First-principles data

| Formula | Symmetry | Case | Functional | Remark | Magnetic moment per atom [μB per atom] | measured |
|---|---|---|---|---|---|---|
| orthorhombic Co3Cu3Sn2 | Pmmm | - | TM | - | 0.4 | - |
| rhombohedral Co2PtNi3 | R-3m | - | LDA (VWN) | - | 0.9 | - |
| cubic Sr2UMnO6 | Fm-3m | - | r2SCAN meta-GGA | - | 0.5 | - |
| murdochite-type Mg6MnO8 | - | uniaxial strain ∥ [001]: +0.5% | PBE0-1/3 | - | 0.2 | - |
| full-Heusler Co2FeAl | - | biaxially strained by +0.8% in the (110) plane | HSE06 hybrid DFT | - | 1.3 | unstrained Co2FeAl (L2_1, Fm-3m): saturation moment per atom 1.23 μB |
| monoclinic nickel tungstate | P2/c | ↑↓↑↓ spin order | DFT (PBEsol) | - | 0.0 | - |
| ZrVS2Se2 | P-3m1 | +1% biaxial strain in the (0001) plane | rev-vdW-DF2 | - | 0.2 | - |
| Na2MnF6 | P-31m | spins ferromagnetic | r2SCAN+rVV10 | - | 0.3 | - |
| V2CrB6 | P6/mmm | - | DFT-LDA | - | 0.1 | - |
| orthorhombic Sr3ZrTiRuO9 | Amm2 | - | HISS | - | 0.1 | - |
| FeCuSb2O6 | R3 | - | HSE06 hybrid DFT | - | 0.5 | - |
| orthorhombic FeSnPb | Ima2 | ferromagnetic (110) planes stacked antiferromagnetically | rMS-RPBEl | - | 0.0 | - |
| CuCr5Se8 | F-43m | +2.4% biaxial strain in the (001) plane, other dimensions held | r2SCAN-L | - | 1.1 | - |
| tetragonal PtNi8 | I4/mmm | - | r2SCAN meta-GGA | - | 0.7 | - |
| rhombohedral In2PbMnCl6 | R-3 | - | HSE06 hybrid DFT | - | 0.5 | - |
| rhombohedral SrReF6 | R-3 | - | r2SCAN meta-GGA | - | 0.4 | - |
| Sc4RhCo2Hg | R-3m | +1.2% biaxial strain in the (0001) plane | DFT (PBEsol) | - | 0.1 | - |
| rhombohedral Sc3VO6 | R3 | - | AM05 | - | 0.2 | - |
| tetragonal Cs2RhCl2Br4 | I4/mmm | - | HSE06 hybrid DFT | - | 0.1 | - |
| A-type gadolinium oxide | - | - | HSE06 hybrid DFT | - | 2.8 | - |
| MnIrPt6 | I4/mmm | +2.4% biaxial strain in the (001) plane | MS0 | - | 0.0 | - |
| orthorhombic NbRuO4 | Cmmm | same cell size and shape as NbGeO4 | r2SCAN meta-GGA | - | 0.2 | - |
| tetragonal Fe7Pb | I4/mmm | - | WC | - | 2.0 | - |
| rhombohedral YCr2AlO6 | R3 | ordered, space group R3, 62% unlike pairs | TM | not the ground state | 0.6 | - |